First-principles data

| Formula | Space group | Theory | Result |
|---|---|---|---|
| TaNbCr<sub>4</sub> | F-43m, No. 216 | r2SCAN | mean Bader basin volume V<sub>Bader</sub> of Ta 15.6 Å3; mean Bader basin volume V<sub>Bader</sub> of Nb 14.5 Å3; mean Bader basin volume V<sub>Bader</sub> of Cr 13.0 Å3 |
| SrCu<sub>4</sub>Zn<sub>4</sub> | I4/m, No. 87 | r2SCAN | mean Bader basin volume V<sub>Bader</sub> of Sr 20.9 Å3; mean Bader basin volume V<sub>Bader</sub> of Cu 14.7 Å3; mean Bader basin volume V<sub>Bader</sub> of Zn 17.7 Å3 |